First-principles data

When a (001) slab of Li4NH (approx. thickness 10 Å, Na instead of the outermost Li) is calculated with DFT (PBEsol), the WF is 2.40 eV.
We ran optB86b-vdW on a nanosheet of NiSe (P4/nmm, no. 129) (number of layers: 3) and found that its WF is 5.02 eV.